According to PBE, tetragonal Hf2TaBa3O9 [P4/mmm, No. 123] (using the Ba3TaTi2O9 cell parameters) (remark: doubtful) has a N(E) within ~0.4 eV of EF of 0.136 states/eV per atom. According to r2SCAN, tetragonal V2HfH4 [I4_1/a, No. 88] (-1.5% biaxial (001) strain at constant perpendicular cell length) has a N(E) within ~0.4 eV of EF of 0.421 states/eV per atom, an E(ε) − E(0) of 5.118 meV atom⁻¹ and an average of the two in-plane principal stresses (tension taken as positive) of -6.526 GPa. At the PBE level, α-Nb2C [Pnma, No. 62] (-0.8% [010] uniaxial strain) shows a N(E) within ~0.4 eV of EF of 0.425 states/eV per atom. According to PBE+D3(BJ), monoclinic V2W2S5Te3 [Cm, No. 8] (-2.4% biaxial strain parallel to (100)) (remark: doubtful) has a N(E) within ~0.4 eV of EF of 0.503 states/eV per atom. At the PBEsol level, RuCo2NiSi8 [R3m] (-4.5% uniaxial strain along [11-20], other dimensions held) shows a N(E) within ~0.4 eV of EF of 0.291 states/eV per atom, an E(ε) − E(0) of 23.85 meV atom⁻¹ and a stress along the uniaxial loading direction (positive for tension) of -13.14 GPa. At the r2SCAN level, monoclinic ordered W0.25Mo0.75Te2 [Pm, No. 6] (external pressure of 2 GPa) shows a N(E) within ~0.4 eV of EF of 0.309 states/eV per atom. At the r2SCAN+rVV10 level, ZrMoO4 [P21] (+1.5% uniaxial strain along [001]) shows a N(E) within ~0.4 eV of EF of 0.361 states/eV per atom. According to PBE, trigonal NbHf5N6 [P-3m1, No. 164] has a N(E) within ~0.4 eV of EF of 0.325 states/eV per atom. According to LDA, hexagonal Co2Cu [P-6m2, No. 187] has a N(E) within ~0.4 eV of EF of 0.914 states/eV per atom, an electron spin polarization in an energy window around EF of -59.91 % and a maximum site-projected spin moment of 1.674 Bohr magnetons. According to LDA, hexagonal NiRu11 [P-6m2, No. 187] has a N(E) within ~0.4 eV of EF of 0.918 states/eV per atom. At the PW91 level, trigonal InAu [P3m1, No. 156] (-2% biaxial strain parallel to (0001)) shows a N(E) within ~0.4 eV of EF of 0.337 states/eV per atom. At the LDA level, Ge3Sb2Se3Te3 [C2/m] (+2.4% biaxial strain in the (001) plane, other dimensions held) shows a N(E) within ~0.4 eV of EF of 0.322 states/eV per atom, an E(ε) − E(0) of 12.36 meV atom⁻¹ and an average of the two in-plane principal stresses (tension taken as positive) of 2.888 GPa. At the RPBE level, cubic Mn4GeS8 [F-43m, No. 216] shows a N(E) within ~0.4 eV of EF of 0.312 states/eV per atom, an electron spin polarization in an energy window around EF of 29.77 % and a maximum site-projected spin moment of 1.001 Bohr magnetons. According to r2SCAN, monoclinic WTaN2 [Cm, No. 8] (-0.8% biaxial strain parallel to (001)) has a N(E) within ~0.4 eV of EF of 0.363 states/eV per atom, an E(ε) − E(0) of 2.757 meV atom⁻¹ and an average of the two in-plane principal stresses (tension taken as positive) of -4.411 GPa. According to LDA, orthorhombic GaMg14Ba [Amm2, No. 38] (+1% biaxial strain parallel to (010)) has a N(E) within ~0.4 eV of EF of 0.482 states/eV per atom, an E(ε) − E(0) of 0.900 meV atom⁻¹ and an average of the two in-plane principal stresses (tension taken as positive) of 0.504 GPa. At the r2SCAN level, tetragonal In2SbBi [P4mm, No. 99] (remark: doubtful) shows a N(E) within ~0.4 eV of EF of 0.244 states/eV per atom.